Computed values

With r²SCAN+rVV10, we obtain for one N2 molecule in La2Si2O7 glass (energetically preferred site in one glass model, centered 2.28 Å from the nearest atom of the unperturbed network, closest approach N–O at 2.63 Å) (remark: not checked against measurements; a learned potential made the glass; bonds of the glass change) a binding energy of the dissolved species in the host (free gas as zero, negative if bound) of 0.25 eV and a ZPE term in the dissolution energy of 0.06 eV.
With r²SCAN+rVV10 on rescaled r²SCAN geometries, we obtain for the carbon interstitial (C_i) in cubic Ag in Fm-3m (lowest-energy site, C coordinated by 6 Ag, C from CH4 with H2 released) (remark: the same calculation in r2SCAN missed its lab check on heats of solution) an energy of solution ΔE_sol (ZPE not included) of 5.32 eV and a ZPE-corrected solution energy (ZPE from r2SCAN) of 4.73 eV.
Calculations on a beryllium dopant on a scandium site (BeSc) in cubic ScAl in Pm-3m with optB86b-vdW on r²SCAN geometries (remark: not checked against measurements; may not be converged with the cell's size) yield a solution energy of Be relative to bulk Be and bulk Sc of 1.65 eV.
With r2SCAN, we obtain for an antimony dopant on a carbon site (SbC) in cubic TaC in Fm-3m (remark: not checked against measurements; may not be converged with the cell's size) a dissolution energy of Sb with bulk Sb and diamond as reference states of 8.56 eV.
With PBEsol on r²SCAN geometries, we obtain for silver interstitial in amorphous Ta39Al14N47 (inserted into the largest voids, then relaxed, average over sites) (remark: not checked against measurements; a learned potential made the glass) an incorporation energy with respect to bulk Ag of 2.14 eV.
With HSE06 on r²SCAN geometries, we obtain for iridium interstitial in amorphous Hf2Si2O5N2 (charge state q = -1, electron chemical potential at midgap, average over the cells' most stable sites) (remark: not checked against measurements; a learned potential made the glass) a solution energy (atomic Ir reference) of -3.42 eV.
With PBEsol on r²SCAN geometries, we obtain for a gallium dopant on a niobium site (GaNb) in hexagonal NbSi2 in P6222 (chemical-potential range limited by precipitation of the pure elements or by vacancies forming spontaneously, without other compounds as competing phases) (remark: not checked against measurements) a Ga impurity formation energy in the Nb-rich limit, referenced to bulk Ga of 4.08 eV and a Ga impurity formation energy in the Si-rich limit, referenced to bulk Ga of 2.10 eV.
Calculations on interstitial Sn in amorphous SiBCN containing 8% H (charge state q = +4, electron chemical potential at midgap, average over the cells' most stable sites) with DD-PBE0 on r²SCAN geometries (remark: not checked against measurements; the glass is a bond-switching model; the guest binds to a flaw of the glass in some cells; the glass settled further in some cells) yield a solution energy (atomic Sn reference) of 1.55 eV.